DFT results

YRuSi (space group #129), neutral Ru self-interstitial (Ruᵢ), periodic cell with 24 atoms; HSE06; N(E) within ~0.4 eV of E_F 0.450 states/eV per atom
ZrRhIn (space group #38); PBEsol; N(E) within ~0.4 eV of E_F 0.730 states/eV per atom